formula & symmetry & expt. & functional & electronic permittivity by r2SCAN \\
\hline
zinc-blende CdSe & F-43m & CdSe (P63mc): electronic permittivity = 6 & r2SCAN & 6.56 \\